Formula & Space group & Theory & Calculated least direct gap [eV] \\
\hline
MgIn$_{2}$Se$_{2}$S$_{2}$ & R$\bar{3}$m & DFT-HSE06 & 2.13 \\